compound & space group & case & method & result \\
\hline
Si & Fd-3m & recoiling Si atom, bonded to 4 Si, 144-atom cell at 0 K, kicked about 3° off [211], 22° from pointing at a bonded neighbour, on a line that passes 0.9 Å from the Si atom 2.2 Å ahead & r²SCAN molecular dynamics & maximum excursion d$_{max}$ of the primary knock-on atom (PKA) following a recoil of 6.91 eV 0.92 Å; maximum excursion d$_{max}$ of the primary knock-on atom (PKA) following a recoil of 8.29 eV 1.03 Å; maximum excursion d$_{max}$ of the primary knock-on atom (PKA) following a recoil of 9.95 eV 1.19 Å; maximum excursion d$_{max}$ of the primary knock-on atom (PKA) following a recoil of 11.9 eV 1.42 Å; maximum excursion d$_{max}$ of the primary knock-on atom (PKA) following a recoil of 14.3 eV 2.03 Å; maximum excursion d$_{max}$ of the primary knock-on atom (PKA) following a recoil of 15.7 eV 2.76 Å \\
N$_{4}$Si$_{3}$ & - & knocked-on nitrogen atom, β-Si$_{3}$N$_{4}$ structure, PKA on a threefold axis, coordinated by 3 Si, 182-atom supercell, T = 0 K, recoil direction [-0.01 0.26 -0.26 -1], 64° from the direction to a bonded neighbor, impact parameter 1.5 Å with the N atom 2.4 Å ahead & r²SCAN molecular dynamics & maximum excursion d$_{max}$ of the primary knock-on atom (PKA) following a recoil of 11.9 eV 1.57 Å; maximum excursion d$_{max}$ of the primary knock-on atom (PKA) following a recoil of 14.3 eV 1.83 Å; maximum excursion d$_{max}$ of the primary knock-on atom (PKA) following a recoil of 15.7 eV 2.01 Å; maximum excursion d$_{max}$ of the primary knock-on atom (PKA) following a recoil of 17.2 eV 3.21 Å \\
GeSi & F-43m & knocked-on germanium atom, struck atom bonded to 4 Si, 144 atoms per cell, 0 K, momentum transfer along [0.32 -0.48 1], 26° off the direction to a bonded atom, Si lying 2.2 Å downrange at a lateral offset of 1.1 Å & r²SCAN molecular dynamics & maximum excursion d$_{max}$ of the primary knock-on atom (PKA) following a recoil of 6.91 eV 1.34 Å; maximum excursion d$_{max}$ of the primary knock-on atom (PKA) following a recoil of 8.29 eV 1.61 Å; maximum excursion d$_{max}$ of the primary knock-on atom (PKA) following a recoil of 9.95 eV 2.02 Å; maximum excursion d$_{max}$ of the primary knock-on atom (PKA) following a recoil of 11.9 eV 2.56 Å; maximum excursion d$_{max}$ of the primary knock-on atom (PKA) following a recoil of 14.3 eV 3.13 Å; maximum excursion d$_{max}$ of the primary knock-on atom (PKA) following a recoil of 15.7 eV 3.34 Å \\
Al$_{2}$O$_{3}$ & - & knocked-on oxygen atom, corundum, PKA CN = 4 (Al), N = 190 atoms, T = 0 K, impulse ~3° off a ligand→PKA vector and 45° off a PKA→ligand vector, polar angle 60° from c, impact parameter b = 1.0 Å for the O atom 4.5 Å ahead & r²SCAN molecular dynamics & maximum excursion d$_{max}$ of the primary knock-on atom (PKA) following a recoil of 11.9 eV 1.19 Å; maximum excursion d$_{max}$ of the primary knock-on atom (PKA) following a recoil of 17.2 eV 1.53 Å; maximum excursion d$_{max}$ of the primary knock-on atom (PKA) following a recoil of 20.6 eV 1.77 Å; maximum excursion d$_{max}$ of the primary knock-on atom (PKA) following a recoil of 24.8 eV 2.25 Å; maximum excursion d$_{max}$ of the primary knock-on atom (PKA) following a recoil of 29.7 eV 3.25 Å; maximum excursion d$_{max}$ of the primary knock-on atom (PKA) following a recoil of 32.6 eV 4.38 Å \\
CSi & F-43m & knocked-on carbon atom, coordination 4 Si, 184-atom box, 0 K, recoil angle ≈3° to [110] and 33° to a PKA-to-neighbor bond vector, impact parameter b = 0.2 Å for C 3.1 Å ahead & r²SCAN molecular dynamics & maximum excursion d$_{max}$ of the primary knock-on atom (PKA) following a recoil of 27.1 eV 6.03 Å; maximum excursion d$_{max}$ of the primary knock-on atom (PKA) following a recoil of 29.7 eV 5.73 Å \\
C & Fd-3m & recoiling C atom, bonded to 4 C, 184-atom cell at 0 K, kicked about 3° off [-1-1-1], 69° from pointing at a bonded neighbour, on a line that passes 0.2 Å from the C atom 4.6 Å ahead & r²SCAN molecular dynamics & maximum excursion d$_{max}$ of the primary knock-on atom (PKA) following a recoil of 32.6 eV 2.79 Å; maximum excursion d$_{max}$ of the primary knock-on atom (PKA) following a recoil of 35.7 eV 4.19 Å \\
MgO & Fm-3m & knocked-on magnesium atom, struck atom bonded to 6 O, 184 atoms per cell, 0 K, momentum transfer along [-0.1 0.11 -1], 8° off the direction to a bonded atom, O lying 2.1 Å downrange at a lateral offset of 0.3 Å & r²SCAN molecular dynamics & maximum excursion d$_{max}$ of the primary knock-on atom (PKA) following a recoil of 11.9 eV 0.95 Å; maximum excursion d$_{max}$ of the primary knock-on atom (PKA) following a recoil of 17.2 eV 1.08 Å; maximum excursion d$_{max}$ of the primary knock-on atom (PKA) following a recoil of 24.8 eV 1.23 Å; maximum excursion d$_{max}$ of the primary knock-on atom (PKA) following a recoil of 35.7 eV 1.44 Å; maximum excursion d$_{max}$ of the primary knock-on atom (PKA) following a recoil of 42.8 eV 1.59 Å; maximum excursion d$_{max}$ of the primary knock-on atom (PKA) following a recoil of 51.4 eV 1.78 Å \\
AlN & P6$_{3}$mc & knocked-on nitrogen atom, wurtzite-type, 192-atom supercell at 0 K, recoil atom 4-fold coordinated by Al, launched along [-1 0.57 0.43 0.55], 33° from head-on with a bonding partner, Al atom 1.6 Å along the launch line and 1.0 Å off it & r²SCAN molecular dynamics & maximum excursion d$_{max}$ of the primary knock-on atom (PKA) following a recoil of 11.9 eV 1.20 Å; maximum excursion d$_{max}$ of the primary knock-on atom (PKA) following a recoil of 17.2 eV 1.77 Å; maximum excursion d$_{max}$ of the primary knock-on atom (PKA) following a recoil of 18.8 eV 2.06 Å; maximum excursion d$_{max}$ of the primary knock-on atom (PKA) following a recoil of 20.6 eV 4.64 Å \\
GaN & P6$_{3}$mc & knocked-on gallium atom, WZ, 4 bonds to N, 192-atom cell, 0 K, knock-on ≈3° off an antibonding direction (away from the bond partner), 67° from head-on with a bonded atom, 72° from c, impact parameter b = 1.3 Å to Ga 4.3 Å ahead & r²SCAN molecular dynamics & maximum excursion d$_{max}$ of the primary knock-on atom (PKA) following a recoil of 11.9 eV 2.18 Å; maximum excursion d$_{max}$ of the primary knock-on atom (PKA) following a recoil of 14.3 eV 2.43 Å; maximum excursion d$_{max}$ of the primary knock-on atom (PKA) following a recoil of 17.2 eV 2.71 Å; maximum excursion d$_{max}$ of the primary knock-on atom (PKA) following a recoil of 20.6 eV 3.00 Å; maximum excursion d$_{max}$ of the primary knock-on atom (PKA) following a recoil of 22.6 eV 3.17 Å; maximum excursion d$_{max}$ of the primary knock-on atom (PKA) following a recoil of 24.8 eV 4.19 Å \\
Ge & Fd-3m & knocked-on germanium atom, struck atom bonded to 4 Ge, 144 atoms per cell, 0 K, momentum transfer along [0.69 1 -0.38], 54° off the direction to a bonded atom, Ge lying 4.5 Å downrange at a lateral offset of 1.3 Å & r²SCAN molecular dynamics & maximum excursion d$_{max}$ of the primary knock-on atom (PKA) following a recoil of 6.91 eV 2.45 Å; maximum excursion d$_{max}$ of the primary knock-on atom (PKA) following a recoil of 8.29 eV 2.86 Å; maximum excursion d$_{max}$ of the primary knock-on atom (PKA) following a recoil of 9.95 eV 3.37 Å; maximum excursion d$_{max}$ of the primary knock-on atom (PKA) following a recoil of 11.9 eV 5.38 Å; maximum excursion d$_{max}$ of the primary knock-on atom (PKA) following a recoil of 14.3 eV 5.37 Å; maximum excursion d$_{max}$ of the primary knock-on atom (PKA) following a recoil of 17.2 eV 5.51 Å \\
O$_{2}$Si & - & knocked-on oxygen atom, low-quartz structure, supercell of 180 atoms at 0 K, struck atom bound to 2 Si and launched along [-0.37 -0.63 1 -0.83], 23° from the vector to one of them, Si at forward distance 1.5 Å and lateral offset 0.6 Å & r²SCAN molecular dynamics & maximum excursion d$_{max}$ of the primary knock-on atom (PKA) following a recoil of 11.9 eV 1.23 Å; maximum excursion d$_{max}$ of the primary knock-on atom (PKA) following a recoil of 14.3 eV 1.46 Å; maximum excursion d$_{max}$ of the primary knock-on atom (PKA) following a recoil of 17.2 eV 1.66 Å; maximum excursion d$_{max}$ of the primary knock-on atom (PKA) following a recoil of 20.6 eV 1.79 Å; maximum excursion d$_{max}$ of the primary knock-on atom (PKA) following a recoil of 24.8 eV 1.70 Å; maximum excursion d$_{max}$ of the primary knock-on atom (PKA) following a recoil of 29.7 eV 2.00 Å \\
AsGa & F-43m & knocked-on arsenic atom, primary knock-on atom with 4 bonds to gallium, 0 K simulation cell of 144 atoms, launched roughly 3° off [-1-1-1] and 3° from head-on toward a bonded neighbor, launch line passing 0.1 Å from the gallium atom 2.5 Å ahead & r²SCAN molecular dynamics & maximum excursion d$_{max}$ of the primary knock-on atom (PKA) following a recoil of 6.91 eV 0.79 Å; maximum excursion d$_{max}$ of the primary knock-on atom (PKA) following a recoil of 8.29 eV 0.94 Å; maximum excursion d$_{max}$ of the primary knock-on atom (PKA) following a recoil of 9.95 eV 0.89 Å; maximum excursion d$_{max}$ of the primary knock-on atom (PKA) following a recoil of 10.9 eV 0.92 Å; maximum excursion d$_{max}$ of the primary knock-on atom (PKA) following a recoil of 11.9 eV 0.94 Å \\
HfO$_{2}$ & - & knocked-on oxygen atom, monoclinic baddeleyite, a < b < c, β = 99°, PKA coordinated by 4 Hf, 192-atom supercell at 0 K, recoil direction about 3° from [010] and 48° from the direction to a bonded neighbor, impact parameter 0.4 Å to the O atom 2.7 Å ahead & r²SCAN molecular dynamics & maximum excursion d$_{max}$ of the primary knock-on atom (PKA) following a recoil of 11.9 eV 1.39 Å; maximum excursion d$_{max}$ of the primary knock-on atom (PKA) following a recoil of 14.3 eV 1.58 Å; maximum excursion d$_{max}$ of the primary knock-on atom (PKA) following a recoil of 17.2 eV 1.88 Å; maximum excursion d$_{max}$ of the primary knock-on atom (PKA) following a recoil of 20.6 eV 2.37 Å; maximum excursion d$_{max}$ of the primary knock-on atom (PKA) following a recoil of 22.6 eV 2.61 Å \\